r2SCAN predicts that MnCrS2 (space group R-3m, no. 166) has a heat of formation of -0.94 eV atom⁻¹.
r2SCAN+rVV10 predicts that Sr2BeP2 (space group P21/c, no. 14) has a heat of formation of -1.06 eV atom⁻¹.
HSE06 gives Li2SnN2 (space group P-3m1, no. 164) a heat of formation of -0.26 eV atom⁻¹.
r2SCANh gives barium calcium tungstate (space group I4/m, no. 87) a heat of formation of -3.06 eV atom⁻¹.
r2SCAN gives PbBiO4 (space group Cmmm, no. 65) a heat of formation of -0.99 eV atom⁻¹.
r2SCAN+rVV10 predicts that Nb2Se (space group P4/nmm) has a heat of formation of -0.63 eV atom⁻¹.
r2SCAN predicts that Li4Cu7S7 (space group P3m1, no. 156) has a heat of formation of -0.65 eV atom⁻¹.
r2SCAN gives Tl2TiCl6 (space group Fm-3m, no. 225) a heat of formation of -1.62 eV atom⁻¹. In the lab, it shows a formation enthalpy of -1330 kJ/mol.
r2SCAN+U predicts that Cs3CoFeO5 (space group C2221, no. 20) has a heat of formation of -1.50 eV atom⁻¹.
PBE predicts that fluorite-type LuH2 (space group Fm-3m) has a heat of formation of -0.66 eV atom⁻¹. Experiment gives it a formation enthalpy of -49.5 kcal/mol (from dissociation pressures).
r2SCAN+rVV10 predicts that LiEuAs (space group Pnma, no. 62) has a heat of formation of -1.22 eV atom⁻¹.
r2SCAN predicts that RbY2CuSe4 (space group Cmcm, no. 63) has a heat of formation of -1.76 eV atom⁻¹.
r2SCAN gives MnZn (space group Fd-3m) a heat of formation of -0.10 eV atom⁻¹.
r2SCAN gives KNaBa2F6 (space group P21/m) a heat of formation of -3.60 eV atom⁻¹.
PBE predicts that GdAg2In (space group Fm-3m, no. 225) has a heat of formation of -0.37 eV atom⁻¹.
r2SCAN predicts that LuZrCN (space group P4/mmm, no. 123) has a heat of formation of -1.48 eV atom⁻¹.
r2SCAN predicts that Fe2Pd4As (space group P-4m2, no. 115) has a heat of formation of -0.13 eV atom⁻¹.
PBE gives Mg3W2B10 (space group P6/mmm, no. 191) a heat of formation of -0.21 eV atom⁻¹.
r2SCAN+rVV10 gives Ti2NCl2 MXene a heat of formation of -1.97 eV atom⁻¹.
HSEsol gives BaCuScSe3 (space group C2/m, no. 12) a heat of formation of -1.63 eV atom⁻¹.
r2SCAN predicts that Li5CuTl2Pb (space group P3m1) (no spin) has a heat of formation of -0.25 eV atom⁻¹.
r2SCAN+rVV10 predicts that MgAl2Te2Br2 (space group P3m1, no. 156) has a heat of formation of -0.97 eV atom⁻¹.
r2SCAN+rVV10 gives Sr3P2S8 (space group Cm) a heat of formation of -1.40 eV atom⁻¹.
r2SCAN gives ScCrIrO6 (space group P-31c) a heat of formation of -2.06 eV atom⁻¹.